Calculated properties

Crystal	Symmetry	Case	Method	Mobility of electrons at 600 K by AMSET along the second-best axis [cm²/(V s)]	Share of polar phonons in the pure crystal's scattering of electrons at 600 K [%]	Rate at which polar phonons scatter electrons in the pure crystal at 600 K [per ps]	Mobility with 10¹⁹ electrons per cm³ at 600 K by AMSET [cm²/(V s)]	Conductivity with 10¹⁹ electrons per cm³ at 600 K by AMSET [S/cm]	Peak power factor with electrons at 600 K by AMSET along the best axis [μW/(cm K²)]
Ga4GeSb2Se	I-42m	temperature: 600, carriers: electrons, doping: 19	r2SCAN	883	88	15.1	474	771	31.1
BiCuTe2	Pnma	temperature: 600, carriers: electrons, doping: 19	r2SCAN	18	88	109.1	20	158	53.4
ZnIn2SnP4	I-4	temperature: 600, carriers: electrons, doping: 19	r2SCAN	599	94	21.4	284	456	15.5